Compound, Symmetry, Case, Functional, Remark, Result
rhombohedral BGa4P4Sb, R3m, -, r2SCAN, -, formation energy -0.18 eV/atom
Cs2CAs2, I4/mmm, -, PET-MAD-S 1.6 (machine-learned potential), -, formation energy -0.01 eV/atom
SnHg2STe2, P-3m1, -, PET-OMat-S (machine-learned potential), -, formation energy -0.08 eV/atom
tetragonal Fe6N2NiPt, P4/mmm, "P4/mmm site ordering, fraction of unlike pairs = 67%", PBEsol+DMFT, -, largest lasting moment of a d shell in the paramagnet 1.921 μB; largest instantaneous moment of a d shell 2.450 μB; mass enhancement of the quasiparticles 4.188
monoclinic Cd5Pb3S7Te, Cm, -, M11, -, onset of strong absorption (10 per μm) 7.047 eV; reflectance at 589 nm 11.93 %; refractive index at 589 nm 2.055; extinction coefficient at 589 nm 0.000; refractive index at 193 nm 2.592; extinction coefficient at 193 nm 0.000
VSeS, R-3m, on the lattice of TaSeS, LDA, -, calculated band gap 0.00 eV
cubic FeMnMoZn, F-43m, -, PET-OMat-S (machine-learned potential), -, formation energy 0.09 eV/atom
triclinic AlCa2CrF10, P-1, 3 GPa, PBEsol, -, volume 12.7 Å³/atom
tetragonal CaNi2Sb2, I4/mmm, -, r2SCAN, -, lowest optical phonon at the zone centre (negative if imaginary) -49.41 cm⁻¹
tetragonal AuBaP2Rh, I-4m2, -, HSE06, -, density of states within about 0.2 eV of the Fermi level 0.559 states/eV per atom
monoclinic Bi4CrTe7, C2/m, "+1.6% biaxial strain parallel to (010), zero out-of-plane strain", PBEsol, -, "density of states within about 0.4 eV of the Fermi level 0.269 states/eV per atom; spin polarisation near the Fermi level 53.33 %; largest spin moment on one atom 3.556 μB; energy relative to the unstrained cell 3.869 meV/atom; mean in-plane stress, positive in tension 1.155 GPa"
trigonal Sb2Te3 (antimony telluride), P-3m1, -, GW (G₀W₀@r2SCAN), -, calculated smallest direct gap 0.629 eV
orthorhombic NbNiPt, Pma2, -, HISS, -, density of states within about 0.4 eV of the Fermi level 0.530 states/eV per atom; spin polarisation near the Fermi level 8.67 %; largest spin moment on one atom 0.941 μB
YOI, P4/nmm, -, MACE-MPA-0 (machine-learned potential), doubtful: it includes the strain energy of another functional's geometry, formation energy -2.87 eV/atom
Cr3Mo3Si2, R-3, at 5 GPa, OFR2, -, density of states within about 0.4 eV of the Fermi level 0.597 states/eV per atom
tetragonal Pt4Ru5, I4/mmm, "uniaxial [110] strain of +3%, laterally clamped", PBEsol, -, "density of states within about 0.2 eV of the Fermi level 0.911 states/eV per atom; energy relative to the unstrained cell 18.80 meV/atom; uniaxial stress, positive in tension 13.74 GPa"